Task: estimate the HSE06@PBE result for the (10-10) facet of mercuric selenide (HgSe) (P3_221, No. 154) (t_film = 8.7 Å).
Answer: E_vac − E_CBM 4.4 eV